Ga on Hf's site in HfSiO4 (space group I41/amd) was studied in r²SCAN with HSE06 band edges + a polaron self-interaction correction (remark: a charge may not be stable; this method missed its lab check on levels), where its zero phonon line (electron capture at charge 0) equals 6.01 eV, its relaxation energy (electron capture at charge 0) equals 1.30 eV, its mean phonon energy (electron capture at charge 0) equals 71 meV, its lower bound on the Huang Rhys factor (electron capture at charge 0) equals 18.2, its classical barrier to nonradiative capture (electron capture at charge 0) equals 4.29 eV and its emission width at 300 K (electron capture at charge 0) equals 0.76 eV.
Within optB88-vdW//r²SCAN+rVV10, a full inhibitor layer of pivalic acid (bound by tBuCOOH → C5H9O* + O* + ½ H2) on bare (110) face of molybdenum (1.54 nm² cell, 2.6 molecules per nm²) (remark: r2SCAN+rVV10 missed its lab check on layers' densities and losses; the first product reacted further) is found to have a mean reaction energy per molecule of -3.87 eV and a reaction energy of putting back the most weakly held molecule of -3.65 eV.
A Cu-for-Al substitution in α-alumina (space group R$\bar{3}$c, No. 167) was studied in r²SCAN (remark: the spin is unsure), where its local moment on the Cu atom (charge 0, in its PAW sphere) equals 0.97 μB and its local moment on the Cu atom (charge -1, in its PAW sphere) equals 0.70 μB.
solid Ta(NtBu)(NMe2)3 (molecular crystal, space group R-3, 2 formula units per primitive cell, hypothetical packing copied from the Nb analogue, an ordered model of a disordered crystal) was studied in PBE0-D4//rev-vdW-DF2 (remark: the same calculation in rev-vdW-DF2 missed its lab check on differences between like compounds), where its static sublimation energy (no vibrations) equals 84.9 kJ/mol, its sublimation enthalpy at 298 K equals 80.2 kJ/mol and its D4 dispersion part of the static sublimation energy equals 94.2 kJ/mol.
An O atom (bonded to 2 Ge at 1.83 to 1.84 Å and 1 Hf at 2.17 Å; 0.4 Å into the Ge from the interface) in a stack of HfO$_2$ on (001)-oriented Ge was studied in PBEsol ΔSCF on HSE06 geometries (remark: atoms' shifts narrowly missed their lab check; one small model of the interface; includes this model's interface dipole), where its core-level O 1s binding-energy shift (relative to the mean line inside the amorphous HfO2) equals 1.00 eV, its initial-state part of the O 1s shift (relative to the mean line inside the amorphous HfO2) equals 1.35 eV and its final-state (screening) part of the O 1s shift (relative to the mean line inside the amorphous HfO2) equals -0.35 eV.
Within transition-state theory on optB88-vdW//r²SCAN+rVV10, MoF6 adsorbed on amorphous HfO2 with 6.7 F per nm² (1.19 nm² cell) (remark: not checked against measurements; includes a rearrangement of the surface; one patch of a glass that a learned potential made; the slab has a lower form) is found to have a Arrhenius activation energy of molecular desorption (250 °C) of 1.19 eV, a log10 of the rate constant of molecular desorption in s⁻¹ (150 °C) of 3.9, a log10 of the rate constant of molecular desorption in s⁻¹ (250 °C) of 6.6, a log10 of the rate constant of molecular desorption in s⁻¹ (350 °C) of 8.4 and a log10 of the rate constant of molecular desorption in s⁻¹ (450 °C) of 9.7.
Mo in place of one Cu atom 1.0 Å below the Al-terminated θ-CuAl2(001) surface was studied in r²SCAN+rVV10 on rescaled rev-vdW-DF2 geometries (remark: the same calculation in rev-vdW-DF2 missed its lab check on pure metals), where its substitution energy (Mo taken from solid Mo, Cu returned to solid Cu) equals 0.85 eV and its segregation energy (from the like site 3.5 Å deep, negative if this site is favored) equals -0.77 eV.
Within ωB97M-V//ωB97X-D3(BJ), Sn(SiH$_3$)$_2$ → Sn(SiH$_3$) + SiH$_3$ (gas phase) (remark: not checked against measurements) is found to have a bond dissociation energy at 0 K of 2.23 eV.
Within harmonic transition-state theory on r²SCAN+rVV10//rev-vdW-DF2, SiF$_2$CH$_3$(ads) → CH$_3$(ads) + SiF$_2$(ads) on C54-phase TiSi$_2$(111) with Si termination (remark: the same calculation in rev-vdW-DF2 missed its lab check on barriers) is found to have a log10 of the forward rate constant in s⁻¹ (200 °C) of 4.2, a log10 of the forward rate constant in s⁻¹ (300 °C) of 5.6, a log10 of the forward rate constant in s⁻¹ (400 °C) of 6.6 and a log10 of the backward rate constant in s⁻¹ (300 °C, per site at unit coverages) of 8.6.
Within PBEsol + transition-state theory with r²SCAN vibrations, Pt$_2$Si (diplatinum silicide) (space group I4/mmm, No. 139) (0.2 at.% excess Si) (remark: the same calculation in r2SCAN missed its lab check on diffusion in compounds; a lower path may exist) is found to have a Arrhenius activation energy at 300 °C of the net-transport (not tracer) diffusivity of Si (along c) of 1.17 eV, a log10 of the net-transport (not tracer) diffusivity of Si in cm²/s at 100 °C (along c) of -21.6, a log10 of the net-transport (not tracer) diffusivity of Si in cm²/s at 300 °C (along c) of -16.1 and a log10 of the net-transport (not tracer) diffusivity of Si in cm²/s at 400 °C (along c) of -14.6.
An O atom (bonded to 2 In, 1 Ga and 1 Zn; 3.18 Å from the defect) at an O vacancy (charge 0; the missing O was bonded to 2 Ga and 1 Zn; nearest metals Zn at 1.4 Å, Ga at 1.6 Å, Ga at 2.6 Å, Ga at 3.2 Å and Zn at 3.5 Å) in amorphous InGaZnO$_4$ quenched at 3 K/ps was studied in LAK on r²SCAN geometries (remark: such values missed their lab check; a learned potential made the glass; the sign means little, as η is near 1), where its quadrupole coupling C_Q of ¹⁷O equals -2.97 MHz.
The reaction Hf(OiPr)4 → Hf(OiPr)3* + OiPr* (Hf(OiPr)4 = tetraisopropoxohafnium) at a full inhibitor layer of acetylacetone (enol) (bound by Hacac → C5H7O2* + ½ H2; 2.7 per nm²), less one molecule per cell, on bare (110) face of tungsten (1.48 nm² cell) was studied in r²SCAN+rVV10 (remark: not checked against measurements; a higher saddle may lie on the way; from a constrained structure, not a true saddle), where its transition-state energy (relative to the separated reactants) equals -1.21 eV, its activation barrier (from the adsorbed state) equals 0.17 eV and its shift of the transition-state energy by the inhibitor (inhibited less uninhibited surface, each at its best site) equals 2.27 eV.
the GeI$_2$⁻ + F dissociation channel of electron attachment to an isolated GeFI$_2$ molecule was studied in PBE0-D3(BJ)//ωB97X-D3(BJ) (remark: not checked against measurements), where its thermochemical threshold energy at 0 K equals 1.50 eV.
a regular Si-N bond near the interface of Si3N4 on the polar faces of GaN (1.1 Å into the amorphous Si3N4 from interface 2, the N face, (000-1), of GaN against Si3N4, total charge 0, reaction: Si-N + H2O → Si-OH + H-N) was studied in HSE06 (remark: one path at one site in one model; the bonds that change differ from those named; an end point may not be fully relaxed; may include a change elsewhere in the stack; a higher saddle may be missing; more than one step, with one saddle converged; not checked against measurements), where its forward barrier equals 1.58 eV.
Within RPBE ΔSCF on r²SCAN+rVV10 geometries, a C atom (in C6H7; bonded to 3 H and C) of reacted Pt(MeCp)Me3 (split into C2H6Pt (on Ru), C6H7 (on Ru) and CH3 (on Ru)) on adsorbate-free Ru (0001) facet (coverage 0.99 per nm²) (remark: not checked against measurements; other products may be lower) is found to have a core-level C 1s binding-energy shift (relative to C bonded to 3 H and C in gaseous Pt(MeCp)Me3, after adding the adsorbate-free surface's work function) of -1.44 eV.
Within CCSD(T)//ωB97X-D3(BJ), the gas-phase dissociative ionization e⁻ + SnMe(NH2) → Sn(NH2)⁺ + CH3 + 2 e⁻ (remark: not checked against measurements) is found to have a thermochemical threshold energy at 0 K of 9.07 eV.
Within ωB97M-V//r²SCAN+rVV10, the reaction CH3* → CH2* + H* (decomposition of an adsorbed fragment; the group's H moves to a surface C atom that is two bonds from its site) at two neighbouring top atoms (C-CH3 and bare C) on otherwise H-saturated 4H-SiC(000$\bar{1}$) (0.98 nm² cell) (remark: not checked against measurements) is found to have a reaction energy of -0.21 eV.
Within r²SCAN+rVV10, Mg single atom on free-standing 1L h-BN with a four-atom vacancy cluster (one N plus three neighbours) terminated by 6 H, one per rim atom (remark: not checked against measurements) is found to have a barrier to pass through the sheet from where it lands of 1.80 eV.
hydrogen interstitial (H_i) in a-In-Ga-Zn-O with In:Ga:Zn = 3:1:2 (mean over O sites bonded to 2 Ga + 1 Zn) was studied in r²SCAN (remark: a learned potential made the glass; not checked against measurements), where its energy relative to the average O site (charge +1) equals -0.03 eV.
brookite TiO2 with 1 Al for Ti and 1 P for Ti in 16 formula units (lowest arrangement found, stress-free, space group P1) was studied in r²SCAN+rVV10 (remark: not checked against measurements; the brookite cell's phonons weren't tested), where its shortest lattice constant equals 5.092 Å, its middle lattice constant equals 5.377 Å, its longest lattice constant equals 9.063 Å, its volume per formula unit equals 31.02 Å³ and its largest displacement from an ideal site equals 0.26 Å.
the reaction cyclo[CH(SiI2)CHCHCHCH]* → cyclo[CH(SiI)CHCHCHCH]* + I* on Si-terminated NiSi2(111) was studied in optB88-vdW//rev-vdW-DF2 (remark: the same calculation in rev-vdW-DF2 missed its lab check), where its activation barrier from the adsorbed reactant equals 0.54 eV.
Within PBEsol on r²SCAN geometries, Ga-for-Ta substitution in amorphous Ta$_2$N (mean over sites) (remark: not checked against measurements; a learned potential made the glass; only 1 site gave a value; sites were chosen for an easy hop of the host's atom) is found to have a binding energy to a neighbouring Ta vacancy (positive if they attract) of 0.37 eV, a barrier to hop into a neighbouring Ta vacancy of 0.40 eV and an activation energy of the vacancy hop relative to Ta's own (barrier difference less binding) of -0.56 eV.
bismuth adatom on free-standing single-layer 1T-SnS$_2$ was studied in r²SCAN+rVV10+SOC (remark: such values missed their lab check), where its transition level above valence band (+2/+1) equals 0.36 eV, its transition level below conduction band (+2/+1) equals 1.59 eV and its transition level relative to the vacuum level (+2/+1) equals -6.75 eV.
A surface Zr atom (bonded to 6 O, and to I of the adsorbate; 1.8 Å below the adsorbate-free surface's top heavy atom; one of 2 alike) beside reacted SiH2I2 (split into SiH2 (on O and Zr), I (on Zr) and I (with no bond to the surface)) on hydroxylated monoclinic ZrO$_2$($\bar{1}$11) surface (4.5 bridging OH/nm²) (coverage 0.75 per nm²) was studied in r²SCAN on r²SCAN+rVV10 geometries (remark: other products may be lower), where its Bader charge of Zr (ground state) equals 2.60 e and its Bader charge of Zr (with the core hole, counting its charge) equals 2.60 e.